At the DFT-HSE06 level, Cr on the Al site (Cr_Al) in w-AlN (charge -1, spin 2, about C3v symmetry, nucleus: N with 3 Al at 1.83 to 1.85 Å and 1 Cr at 2.07 Å, 2.07 Å from the atom with the most spin, mean of 3 alike) shows a principal ¹⁴N hyperfine value (smallest in size) of -0.08 MHz, a principal ¹⁴N hyperfine value (middle in size) of -0.16 MHz, a principal ¹⁴N hyperfine value (largest in size) of -1.22 MHz and a core-polarization part of the isotropic ¹⁴N hyperfine coupling of -0.17 MHz.

According to DFT-HSE06, a vacancy–Mg defect pair (V_N–Mg_B) in h-BN (at the measured lattice, charge -1, spin 1/2, about Cs symmetry, nucleus: N with 3 B at 1.43 to 1.46 Å, 1.46 Å from the atom with the most spin, mean of 2 alike) has a principal ¹⁴N hyperfine value (smallest in size) of -1.37 MHz, a principal ¹⁴N hyperfine value (middle in size) of -2.54 MHz, a principal ¹⁴N hyperfine value (largest in size) of -2.82 MHz and a core-polarization part of the isotropic ¹⁴N hyperfine coupling of 0.06 MHz.